| crystal | system | theory | remark | result |
|---|---|---|---|---|
| amorphous In2O3 | In atom (bonded to 6 O at 2.14 to 2.24 Å), pristine, quenched model 7 | LAK on r2SCAN geometries | such values missed their lab check, which had only other elements; a learned potential made the glass | ¹¹⁵In nuclear quadrupole coupling constant (C_Q) 117 MHz |
| amorphous In-Ga oxide (In:Ga = 2:1) | In atom (bonded to 6 O at 2.10 to 2.38 Å), defect-free, quenched sample 4 | r2SCAN with semicore states | such values missed their lab check, which had only other elements; a learned potential made the glass | ¹¹⁵In nuclear quadrupole coupling constant (C_Q) -170 MHz |
| amorphous multicomponent oxide with In, Ga and Zn cations in a mole ratio of 2:3:1 | In atom (bonded to 5 O at 2.09 to 2.21 Å), pristine, quenched model 7 | r2SCAN with semicore states | such values missed their lab check, which had only other elements; a learned potential made the glass | ¹¹⁵In nuclear quadrupole coupling constant (C_Q) 307 MHz |
| amorphous In-Ga mixed oxide with a molar In-to-Ga ratio of 1:1 | In atom (bonded to 5 O at 2.08 to 2.20 Å), pristine, quenched model 6 | LAK on r2SCAN geometries | such values missed their lab check, which had only other elements; a learned potential made the glass | ¹¹⁵In nuclear quadrupole coupling constant (C_Q) -125 MHz |
| amorphous multicomponent oxide with In, Ga and Zn cations in a mole ratio of 3:1:1 | In atom (bonded to 5 O; 3.80 Å from the defect) at an O vacancy holding one H (charge -1; as H on metal; the missing O was bonded to 2 In and 2 Zn; nearest metals Zn at 1.8 Å, Zn at 1.9 Å, In at 2.1 Å, In at 2.6 Å and Zn at 3.7 Å) | r2SCAN | such values missed their lab check, which had only other elements; a learned potential made the glass; it may ionize in a larger cell; metals trap two of the electrons, and in HSE06 such forms are almost never as stable as charge +1 | ¹¹⁵In nuclear quadrupole coupling constant (C_Q) 117 MHz; quadrupolar asymmetry parameter ηQ 0.62 |
| amorphous In-Zn oxide (In:Zn = 2:1) | In atom (bonded to 6 O at 2.09 to 2.34 Å), defect-free, quenched sample 6 | LAK on r2SCAN geometries | such values missed their lab check, which had only other elements; a learned potential made the glass | ¹¹⁵In nuclear quadrupole coupling constant (C_Q) -147 MHz |
| amorphous In-Zn oxide (In:Zn = 5:1) | In atom (neighbours O at 2.11, 2.12, 2.13, 2.24, 2.26 and 2.34 Å; nearest metal Zn at 2.94 Å; 2.69 Å from the defect) at interstitial H (charge +1; as a hydroxyl; nearest metals Zn at 2.5 Å, Zn at 2.5 Å, In at 2.7 Å, In at 2.7 Å and In at 2.8 Å) | LAK on r2SCAN geometries | such values missed their lab check, which had only other elements; a learned potential made the glass | ¹¹⁵In nuclear quadrupole coupling constant (C_Q) -153 MHz; quadrupolar asymmetry parameter ηQ 0.62 |
| amorphous multicomponent oxide with In, Ga and Zn cations in a mole ratio of 10:1:1 | In atom (bonded to 5 O; 3.80 Å from the defect) at interstitial H (charge -1; as a hydroxyl; nearest metals Ga at 2.4 Å, In at 2.6 Å, In at 2.7 Å, In at 2.7 Å and In at 3.2 Å) | r2SCAN | such values missed their lab check, which had only other elements; a learned potential made the glass; metals trap two of the electrons, and in HSE06 such forms are almost never as stable as charge +1; includes a lasting rearrangement of the glass; the sign means little, as η is near 1 | ¹¹⁵In nuclear quadrupole coupling constant (C_Q) 202 MHz; quadrupolar asymmetry parameter ηQ 0.91 |